Cd4SSeTe2 [No. 121] was studied in DFT (LDA), where its E_f equals -0.45 eV/atom.

Within mBEEF, Li2HgBr4 [Aem2] (remark: doubtful: it includes the strain energy of another functional's geometry) is found to have an E_f of -1.28 eV/atom.

Pd4Ag2Au [No. 71] was studied in DFT-PBEsol, where its E_f equals -0.04 eV/atom.

Within SOGGA, Sr2MnNbO6 [No. 225] (I4/mmm before relaxation) (remark: doubtful) is found to have an E_f of -2.72 eV/atom.

Within BEEF-vdW, MnFe11Ag4Pd2Ni2 [No. 107] (remark: doubtful: it includes the strain energy of another functional's geometry) is found to have an E_f of 0.22 eV/atom.

Within PBEsol+D3(BJ), GeTe2 (germanium ditelluride) [No. 92] (remark: doubtful: it includes the strain energy of another functional's geometry) is found to have an E_f of 0.18 eV/atom.

Within MS1, Zn2OSe [P4/nmm] is found to have an E_f of -0.78 eV/atom.

Within TM, Hf8NiCu3 [No. 123] (remark: doubtful: it includes the strain energy of another functional's geometry) is found to have an E_f of -0.18 eV/atom.

Within rVV10, C8H21NO4S [P-1] is found to have an E_f of -0.44 eV/atom.

MnFe [P4/nmm] was studied in DFT-PBEsol, where its E_f equals 0.06 eV/atom.

C8H4N2O2 [No. 14] was studied in optPBE-vdW (remark: doubtful: it includes the strain energy of another functional's geometry), where its E_f equals -0.18 eV/atom.

Within LAK, CsRbAg2SSe [No. 38] (remark: doubtful: it includes the strain energy of another functional's geometry) is found to have an E_f of -0.84 eV/atom.

C4H6Se [No. 15] was studied in r²SCAN+D3(BJ), where its E_f equals 0.06 eV/atom.

PtNi5Si6 [No. 25] was studied in mBEEF, where its E_f equals -0.42 eV/atom.

Within DFT-PBEsol, TiMn2Ga [No. 123] (remark: doubtful) is found to have an E_f of -0.31 eV/atom.

ZrTiPd2Si2 [R3m] was studied in DFT-r2SCAN, where its E_f equals -0.76 eV/atom.

Mo2CrRuN4 [No. 164] was studied in RPA@r²SCAN, where its E_f equals -0.18 eV/atom.

Mn6Zn7 [No. 166] was studied in MACE-MPA-0 (machine-learned potential) (remark: not the ground state), where its E_f equals 0.14 eV/atom.

VAl4 [No. 229] was studied in MACE-MPA-0 (machine-learned potential), where its E_f equals 0.14 eV/atom.

Within MACE-MPA-0 (machine-learned potential), CrFe3 [R-3m] is found to have an E_f of 0.07 eV/atom.

MgCo4Ga3 [R-3m] was studied in DFT-r2SCAN, where its E_f equals -0.15 eV/atom.

MgAgAs-type ErNiSb was studied in PET-OMat-S (machine-learned potential), where its E_f equals -0.90 eV/atom.

Within DFT (LDA), VSnPtSe6 [No. 156] (remark: doubtful: it includes the strain energy of another functional's geometry) is found to have an E_f of -0.41 eV/atom.

Fe3Ni2 [No. 164] was studied in DFT-r2SCAN (remark: doubtful: it includes the strain energy of another functional's geometry), where its E_f equals 0.21 eV/atom.

Within PET-OMat-S (machine-learned potential), FeMnSe3 [No. 11] is found to have an E_f of -0.35 eV/atom.

CaCu2Sn2 [No. 12] was studied in SevenNet-0 (machine-learned potential), where its E_f equals -0.33 eV/atom.

Within r²SCAN+rVV10, Sr2CdZnO2S2 [P3m1] is found to have an E_f of -2.03 eV/atom.

Within DFT-HSE06, GdCuSTe [No. 166] (remark: doubtful: it includes the strain energy of another functional's geometry) is found to have an E_f of -1.32 eV/atom.

Within vdW-DF-cx, In7P5As2 [No. 119] (remark: doubtful: it includes the strain energy of another functional's geometry) is found to have an E_f of -0.18 eV/atom.

TiCu5As [No. 123] was studied in DFT-PBEsol, where its E_f equals 0.11 eV/atom.

Within PET-OMat-S (machine-learned potential), Li2PdIn [No. 216] is found to have an E_f of -0.50 eV/atom.

Within SOGGA, RuPt6Ni [P4/mmm] is found to have an E_f of -0.01 eV/atom.